crystal & system & method & remark & result \\
\hline
amorphous SiO2 with 4.1 OH/nm² & reaction O-H* + Si(nPr)Cl3 → O-Si(nPr)Cl2* + HCl (Si(nPr)Cl3 = trichloro(propyl)silane), 1.45 nm² cell & r²SCAN+rVV10 & one patch of a glass that a learned potential made; the slab has a lower form & H–Cl separation at the saddle point for the bond that forms 2.19 Å; Si–O separation at the saddle point for the bond that forms 1.95 Å; O–H separation at the saddle point for the bond that breaks 0.97 Å; Si–Cl separation at the saddle point for the bond that breaks 2.23 Å; lower bound on the imaginary frequency along the reaction coordinate at the transition state 30 cm⁻¹; ZPE correction to E_TS (reference: separated reactants) 0.04 eV \\
zinc-blende ZnS(110), with one H2S for each top Zn, a third of them split into SH and H & reaction S-H* + HfCl4 → S-HfCl3* + HCl (first ligand exchange), 1.22 nm² cell & r²SCAN+rVV10 & - & R(H-Cl) in the transition-state geometry, new bond 1.32 Å; R(Hf-S) in the transition-state geometry, new bond 2.66 Å; transition-state interatomic distance of the S–H bond broken in the reaction 2.22 Å; transition-state interatomic distance of the Hf–Cl bond broken in the reaction 2.90 Å; lower-bound estimate of the transition structure's imaginary frequency 44 cm⁻¹ \\
H-terminated Ge(100)-(2×1) with one H per dimer atom & reaction Ge-H* + MoO2Cl2 → Ge-MoO2Cl* + HCl (ligand exchange on a hydrogen-ended surface), 1.28 nm² cell & r²SCAN+rVV10 & - & R(H-Cl) in the transition-state geometry, new bond 1.53 Å; R(Mo-Ge) in the transition-state geometry, new bond 2.74 Å; transition-state interatomic distance of the Ge–H bond broken in the reaction 1.92 Å; transition-state interatomic distance of the Mo–Cl bond broken in the reaction 2.63 Å; lower-bound estimate of the transition structure's imaginary frequency 408 cm⁻¹ \\
hydroxylated monoclinic HfO2(-111) with 2.3 terminal and 2.3 bridging OH/nm² & reaction O-H* + MoOCl4 → O-MoOCl3* + HCl (first ligand exchange), 1.31 nm² cell & r²SCAN+rVV10 & - & R(H-Cl) in the transition-state geometry, new bond 1.64 Å; R(Mo-O) in the transition-state geometry, new bond 1.89 Å; transition-state interatomic distance of the O–H bond broken in the reaction 1.11 Å; transition-state interatomic distance of the Mo–Cl bond broken in the reaction 2.99 Å; lower-bound estimate of the transition structure's imaginary frequency 325 cm⁻¹ \\
Si(100)-(2×1):H with one H per dimer atom & reaction Si-H* + Si2Cl6 → Si-Si(SiCl3)Cl2* + HCl, 1.18 nm² cell & r²SCAN+rVV10 & - & H–Cl separation at the saddle point for the bond that forms 1.88 Å; Si-Si separation at the saddle point (bond formed in the reaction) 2.73 Å; Si–H separation at the saddle point for the bond that breaks 1.74 Å; Si–Cl separation at the saddle point for the bond that breaks 2.93 Å; lower bound on the imaginary frequency along the reaction coordinate at the transition state 526 cm⁻¹ \\
Si(001)-(2×1):Cl with a single Ge atom directly beneath the reaction site & reaction H(g) + Cl* → HCl(g) (abstraction by a radical) at a surface Si atom, 2.36 nm² cell & r²SCAN+rVV10 & - & R(H-Cl) in the transition-state geometry, new bond 1.67 Å; transition-state interatomic distance of the Si–Cl bond broken in the reaction 2.21 Å; lower-bound estimate of the transition structure's imaginary frequency 692 cm⁻¹ \\
hydroxylated rutile SnO2(110) with 4.7 terminal OH and 4.7 bridging OH per nm² & reaction O-H* + InCl3 → O-InCl2* + HCl (first ligand exchange), 1.29 nm² cell & r²SCAN+rVV10 & other bonds change too; sensitive to the slab's thickness & R(H-Cl) in the transition-state geometry, new bond 1.42 Å; R(In-O) in the transition-state geometry, new bond 2.13 Å; transition-state interatomic distance of the O–H bond broken in the reaction 1.41 Å; transition-state interatomic distance of the In–Cl bond broken in the reaction 2.74 Å; lower-bound estimate of the transition structure's imaginary frequency 222 cm⁻¹ \\
amorphous TiO2 with 4.1 OH per nm², carrying the product of O-H* + MoO2Cl2 → O-MoO2Cl* + HCl & reaction MoO2Cl* + H2 → MoHO2* + HCl, 1.46 nm² cell & r²SCAN+rVV10 & one patch of a glass that a learned potential made; the precursor's own reaction is doubtful & H–Cl separation at the saddle point for the bond that forms 1.69 Å; Mo–H separation at the saddle point for the bond that forms 1.89 Å; interatomic H–H distance at the TS for a bond that breaks 0.93 Å; Mo–Cl separation at the saddle point for the bond that breaks 2.89 Å; lower bound on the imaginary frequency along the reaction coordinate at the transition state 366 cm⁻¹; ZPE correction to E_TS (reference: separated reactants) 0.11 eV \\